clean TiN (100) facet, reaction RuO4 → RuO3* + O* at a full inhibitor layer of pyrrole (bound by pyrrole → C4H4N* + ½ H2; 3.9 per nm²), less one molecule per cell,, 1.78 nm² surface unit cell, gas-phase pressure of 10 Pa by transition-state theory on rev-vdW-DF2//r2SCAN+rVV10 (remark: not checked against measurements; an unconfirmed saddle; other bonds change too; the inhibitors move aside, over an unknown barrier; with estimated vibrations) -> log10(k_−1/s⁻¹) for the reverse step at 250 °C -7.3